monoclinic Ge4Pt2Rh (C2/m) by r²SCAN -> unscreened Drude plasma frequency ħω_p 3.70 eV, minimum Drude plasma frequency over polarization directions 2.45 eV, lowest plasmon excitation energy 19.43 eV, absorptance averaged over the solar spectrum in the opaque limit 45 %, VLT (10 nm film) 23 %, hyperbolic bandwidth 0.00 eV
orthorhombic AgGdSrTe3 (Cmcm) by r²SCAN+rVV10 -> magnetization M 0.00 μB per atom
CaY3Ru (P21/m) by r²SCAN -> ΔH_f -0.17 eV per atom
hexagonal Ga3NiSc3Sn2 (P-62m) by r²SCAN -> worst-axis resistivity scaling figure of merit ρ_0 × λ 21.2 ×10⁻¹⁶ Ω m²
cubic Fe4PtTi (F-43m) by r²SCAN -> σ_abs/V for a small spherical nanoparticle in water at λ = 400–700 nm 13 μm²/μm³, σ_abs/V for a small spherical nanoparticle in water at λ = 700–1350 nm 3.5 μm²/μm³
Zn3Co2Fe12O24 (Imm2) by r²SCAN+U -> onset of opposite-spin states below the top of the valence band 0.19 eV, absolute difference between majority- and minority-spin CBM energies 1.02 eV
monoclinic AsCu5Pd4 (C2/m) by r²SCAN -> ⟨V_Bader⟩(Pd) 15.5 Å³, ⟨V_Bader⟩(Cu) 11.4 Å³, ⟨V_Bader⟩(As) 14.5 Å³
triclinic BaO8Si3Zn (P-1) by r²SCAN -> per-atom electron population of the occupied Ba(5p) states 5.9, occupied Ba 5p band centre relative to the VBM -10.34 eV, per-atom electron population of the occupied Zn(3d) states 9.9, occupied Zn 3d band centre relative to the VBM -3.43 eV, per-atom electron population of the occupied Si(3p) states 0.9, occupied Si 3p band centre relative to the VBM -4.70 eV